1. amorphous InGaZnO4 cooled from the melt at 270 K/ps, O atom (bonded to 1 In, 1 Ga and 1 Zn; 3.64 Å from the defect) at interstitial H (charge +1; as a hydroxyl; nearest metals Ga at 2.4 Å, In at 2.6 Å, In at 2.8 Å, Zn at 2.9 Å and Ga at 3.1 Å): DFT-r2SCAN (remark: not checked against measurements; a learned potential made the glass; without the cell's charged background, about 0.2 eV higher per unit of positive charge; with the core hole its sign may differ) initial-state O 1s binding-energy shift (relative to its element's mean in the defect-free film) -0.03 eV, initial-state O 1s binding-energy shift (relative to the same atom without the defect) 0.13 eV
2. AlN(10-10) with all outermost Al and N atoms singly capped by F and H respectively, etch step *AlF + *NH + HF(g) + HF(g) → *AlF-F + *NH-H + HF(g) (HF splitting its H-F bond over AlF and NH, with a second HF as the proton's relay), lateral cell size: 0.93 nm²: r2SCAN+rVV10 (remark: charges from the smooth valence density) Bader charge of the reacting Al atom at the transition state 2.47 e, Bader charge of the reacting N atom at the transition state -1.97 e
3. Pb-doped tetragonal (P42/nmc) ZrO2 with Pb on 6.25% of cation sites and compensating vacancies on 3.12% of O sites, no applied stress, one SQS realization with cell contents Zr30Pb2O62: HSE06 on r2SCAN+rVV10 geometries (remark: not checked against measurements) highest filled level relative to the polar Pca21 phase's (aligned at the anions) -0.03 eV, lowest empty level relative to the polar Pca21 phase's (aligned at the anions) 0.77 eV
4. one Pd atom on free-standing graphene with a Stone-Wales defect: HSE06+rVV10 on r2SCAN+rVV10 geometries (remark: not checked against measurements; the highest hop lies on one face, not in the crossing; assumes that the spin changes freely) barrier to pass through the sheet from where it lands 5.17 eV
5. polar orthorhombic (Pca21) HfO2 with W on 6.25% of the cation sites and compensating vacancies on 3.12% of the cation sites, stress-free, one quasi-random Hf29W2O64 cell, uniform polarization reversal with oxygen crossing the cation planes, through Pbcm: r2SCAN+rVV10 volume per cation site (at the transition state) 32.23 Å³, computed band gap (at the transition state) 2.71 eV
6. clean (100)-oriented TiN surface, bis(ethylcyclopentadienyl)ruthenium adsorbed on a full inhibitor layer of dichlorodimethylsilane (bound by SiMe2Cl2 → SiC2H6Cl* + Cl*; 1.7 per nm²), less one molecule per cell,, 1.78 nm² periodic slab model: transition-state theory on rev-vdW-DF2//r2SCAN+rVV10 (remark: not checked against measurements; with estimated vibrations) Arrhenius activation energy of molecular desorption (250 °C) 1.09 eV, log10 of the rate constant of molecular desorption in s⁻¹ (150 °C) 5.3, log10 of the rate constant of molecular desorption in s⁻¹ (250 °C) 7.8, log10 of the rate constant of molecular desorption in s⁻¹ (350 °C) 9.4
7. antipolar Pbca phase of Hf0.5Zr0.5O2, in-plane lattice fixed to the polar phase's (111) plane at +1% biaxial strain, most stable orientation of this phase, one Hf16Zr16O64 special quasirandom structure: DFT (LDA) (remark: not checked against measurements) shortest edge of the pseudocubic cell 5.000 Å, middle edge of the pseudocubic cell 5.034 Å, longest edge of the pseudocubic cell 5.216 Å
8. m-hafnium oxide, copper replacing hafnium, charge 0, spin 1/2, about C1 symmetry, nucleus: Hf with 7 O at 2.04 to 2.25 Å, 3.49 Å from the atom with the most spin: DD-PBE0 on HSE06 geometries (remark: hardly checked against measurements for such a metal; a lower, rearranged state exists; the isotropic part lacks core polarization) isotropic ¹⁷⁷Hf hyperfine coupling a -5.72 MHz, axial ¹⁷⁷Hf hyperfine coupling b (A∥ = a + 2b) 0.36 MHz
9. amorphous SiO2 with 4.1 OH/nm², bis(ethylcyclopentadienyl)ruthenium adsorbed on a full inhibitor layer of 2,2,6,6-tetramethyl-3,5-heptanedione (enol) (bound by Hthd + OH* → C11H19O2* + H2O; 1.4 per nm²), less one molecule per cell,, 1.45 nm² periodic slab model: rev-vdW-DF2//r2SCAN+rVV10 (remark: not checked against measurements; one patch of a glass that a learned potential made; the slab has a lower form) molecular adsorption energy (negative if bound) -0.93 eV
10. bare W(110) surface, reaction Mo(cht)(CO)3 → Mo(cht)(CO)2* + CO* (Mo(cht)(CO)3 = tricarbonyl(cycloheptatriene)molybdenum) at a full inhibitor layer of 3-hexyne (bound by hexyne → C6H9* + ½ H2; 3.4 per nm²), less one molecule per cell,, 1.48 nm² surface unit cell, gas-phase pressure of 10 Pa: transition-state theory on optB88-vdW//r2SCAN+rVV10 (remark: not checked against measurements; from a constrained structure, not a true saddle; the rate leaves out the wait in a deeper state, so may be far too fast; the top may be a constrained point on the way into the layer; with estimated vibrations) Arrhenius activation energy of the reaction from the adsorbed state (250 °C) 0.71 eV, log10 of the rate constant of the reaction from the adsorbed state in s⁻¹ (250 °C) 6.7, log10 of the reaction probability per collision (250 °C) -5.1
11. the reaction 2 RuAl(s) + AlH(CH3)2(g) → Ru2Al3(s) + 1/4 C(s) + 7/4 CH4(g): RPBE//rev-vdW-DF2 (remark: this method missed its lab check, putting depositions too far uphill) electronic reaction energy -2.33 eV, reaction free energy with each gas at 1 bar (200 °C) -2.28 eV, reaction free energy with each gas at 1 bar (300 °C) -2.30 eV, reaction free energy with each gas at 1 bar (400 °C) -2.30 eV
12. ruthenium [P6_3/mmc]: RPBE on rescaled r2SCAN geometries (remark: not checked against measurements) bulk ballistic conductance per area at 300 K (along [0001]) 1.65 ×10¹⁵ S/m²
13. ZrMoSi (zirconium molybdenum silicide) [Pnma], lattice constants ordered as b < a < c: DFT-r2SCAN lattice constant a 6.979 Å, lattice constant b 3.526 Å, lattice constant c 8.218 Å
14. N_O defect in a-In-Ga-Zn-O with a cation ratio of In:Ga:Zn = 4:2:3, O site, original bond lengths 2.08 Å (Zn) and 2.11, 2.18, 2.21 Å (In), Fermi energy at the CBM, relative to ½N2 and ½O2: DD-PBE0 (remark: a learned potential made the glass; not checked against measurements, and a related check on crystals missed; a single hole may be bound too weakly; one site in one model) formation energy (charge 0) 4.98 eV
15. [In(OH)3(H2O)3](aq), singlet octahedral complex: B3LYP-D4/C-PCM with no outer waters O-H bond length of the most positive H 0.972 Å, zero-point energy 285.1 kJ/mol, coordination number of In 6
16. bare rutile TiO2(110), reaction SiMe3(NMe2) → SiMe3* + NMe2* (dissociative adsorption), 1.15 nm² simulation cell: r2SCAN+rVV10 (remark: this method missed its lab check on barriers; sensitive to the slab's thickness) activation barrier (from the adsorbed state) 1.02 eV, transition-state energy (relative to the separated reactants) -0.16 eV, reverse barrier 1.87 eV, overall barrier (largest rise from any state to a later one) 1.02 eV